First-principles data

When the reaction MoCl4* + Al* → MoCl3* + AlCl* on Mo(110) is calculated with rev-vdW-DF2 (remark: the saddle is only one stage's, and another may be higher; DFT didn't follow the whole path), the Mo-Cl distance in the transition state (breaking bond) is 2.44 Å, the Cl-Al distance in the transition state (forming bond) is 2.87 Å, the magnitude of the transition state's imaginary frequency (rigid slab) is 81 cm-1, the net Bader charge on the adsorbate in the transition state is -1.08 e and the zero-point correction to the forward barrier is -0.02 eV.